## NiMnTe4 (space group P2/m)
r²SCAN+rVV10 results
Ni-site μ_spin magnitude (incl. SOC): 0.20 μ_B
Mn-site μ_spin magnitude (incl. SOC): 3.64 μ_B
total spin magnetic moment with spin-orbit coupling: 3.35 μB per formula unit

## NaPbCu2Cl6 (space group P1)
r²SCAN+U+rVV10 results
mean Bader charge on sodium atoms: 0.89 e
mean Bader charge on lead atoms: 1.36 e
mean Bader charge on copper atoms: 0.85 e
mean Bader charge on chlorine atoms: -0.66 e

## Zr3GeC2 (space group P63/mmc, #194)
DFT (r2SCAN) results
electric field gradient V_zz at Ge: -21.5 ×10²¹ V/m²
germanium electric field gradient (EFG) asymmetry parameter: 0.00
unsigned quadrupole coupling constant (QCC) of Ge: 102 MHz
highest ν_NQR(Ge): 17.0 MHz
electric field gradient V_zz at C: 0.30 ×10²¹ V/m²
carbon electric field gradient (EFG) asymmetry parameter: 0.00

## TmPt2 (space group Fd-3m, #227)
DFT (r2SCAN) results
⟨V_Bader⟩(Tm): 14.8 Å³
⟨V_Bader⟩(Pt): 19.9 Å³

## FrLiPo (space group P4/nmm, #129)
r²SCAN+rVV10 results
electron effective mass m_n* (density of states): 0.17 m₀
effective density of states in the conduction band at 300 K: 1.7e+18 cm⁻³
energy offset of the second conduction band from the first: 0.60 eV
hole mass: 0.98 m₀
m_dh*: 1.8 m₀
hole effective density of states (Nv) at 300 K: 5.9e+19 cm⁻³

## Ta2S (space group Pbcm, #57)
DFT (r2SCAN) results
Im ε_inter at ħω = 3 eV: 15
Im ε_inter at ħω = 5 eV: 10

## ordered Sr0.5Ca0.5Al (space group Amm2, #38)
DFT (r2SCAN) results
Al 3p electron count per atom (filled states): 2.9
mean energy of the filled aluminum 3p states measured from the Fermi level: -1.44 eV

## LaTiO2N (space group Imma)
r²SCAN shifted to the HSE06 gap results
a-axis refractive index at 589 nm: 2.84
refractive index n along [010] at λ = 589 nm: 3.71
refractive index n_c at 589 nm: 2.98

## PdZr2Se6 (space group C2/m)
r²SCAN+rVV10 results
mean Bader charge on palladium atoms: 0.06 e
mean Bader charge on zirconium atoms: 1.92 e
mean Bader charge on selenium atoms: -0.65 e

## NaBaFe2F9 (space group P21/c)
r²SCAN+U results
bulk elastic modulus: 53 GPa

## La2(SO4)3 (space group C2/c, #15)
DFT (r2SCAN) results
cell volume per atom: 14.8 Å3/atom

## C11H18INO6 (space group P21)
r²SCAN+rVV10 results
electric field gradient V_zz at N: -7.62 ×10²¹ V/m²
nitrogen electric field gradient (EFG) asymmetry parameter: 0.32
unsigned quadrupole coupling constant (QCC) of N: 3.77 MHz
highest ν_NQR(N): 3.13 MHz
electric field gradient V_zz at I: 105 ×10²¹ V/m²
iodine electric field gradient (EFG) asymmetry parameter: 0.06

## SrLaO2(O2) (space group Cm, #8)
DFT (r2SCAN) results
electron effective mass m_n* (density of states): 3.6 m₀
effective density of states in the conduction band at 300 K: 1.7e+20 cm⁻³
ΔE to next CB (same spin): 4.18 eV
opposite-spin CB edge relative to the overall CB minimum: 4.08 eV
hole mass: 3.4 m₀
m_dh*: 2.3 m₀

## Ca2MgAgN (space group P4/mmm)
DFT (r2SCAN) results
mean Bader charge on calcium atoms: 1.36 e
mean Bader charge on magnesium atoms: 1.46 e
mean Bader charge on silver atoms: -1.91 e
mean Bader charge on nitrogen atoms: -2.26 e

## C18H16Cl2 (space group P-1, #2)
r²SCAN+rVV10 results
conduction-band effective mass at 8° from the a axis: 2.1 m₀
electron effective mass along a direction 9° from [01−1]: 5.2 m₀
electron effective mass along a direction 12° from [011]: 19 m₀

## MgNi2Al2 (space group P4/mbm)
DFT (r2SCAN) results
closest Ni–Al contact distance: 2.47 Å
closest Mg–Ni contact distance: 2.66 Å

## MgCuP (space group F-43m, #216)
DFT (r2SCAN) results
⟨V_Bader⟩(Mg): 5.7 Å³
⟨V_Bader⟩(Cu): 15.9 Å³
⟨V_Bader⟩(P): 27.1 Å³

## Mo3Se2S4 (space group P-6m2, #187)
hybrid DFT (HSE06) results
calculated energy gap: 1.21 eV

## Ca3CuAg (space group P21/m, #11)
DFT (r2SCAN) results
bare plasma frequency ω_pl: 3.51 eV
rms electron group velocity at E_F: 4.63 ×10⁵ m/s
bulk resistivity × electron mean free path: 19.7 ×10⁻¹⁶ Ω m²
lowest plasma frequency ω_p: 3.18 eV
maximum plasma energy ħω_p: 3.94 eV
ρλ product along the best axis: 16.3 ×10⁻¹⁶ Ω m²

## Ta2Mn3Si (space group P63/mmc, #194)
DFT (r2SCAN) results
interband ε_2 averaged over 800–2500 nm: 52

## K2Cu3PdF12 (space group C2, #5)
r²SCAN shifted to the HSE06 gap results
principal refractive index at 589 nm (14° from a): 1.69
refractive index n along [010] at λ = 589 nm: 1.77
refractive index at 45° from [001] at a wavelength of 589 nm: 1.96

## SrGdCuTe2S (space group Cmcm, #63)
r²SCAN+rVV10 results
closest Cu–S contact distance: 2.44 Å
closest Cu–Te contact distance: 2.63 Å
closest Gd–S contact distance: 2.79 Å
closest Sr–S contact distance: 3.06 Å

## ScPt6Cu5 (space group P2/m, #10)
DFT (r2SCAN) results
perceptual lightness L*: 80
redness (a*): 3
CIELAB yellow-blue coordinate b*: 3
CIELAB chroma: 5

## LiFe(CO3)(SO4) (space group P21, #4)
r²SCAN+U results
distance to the convex hull: 64 meV atom⁻¹
density: 2.29 g/cm^3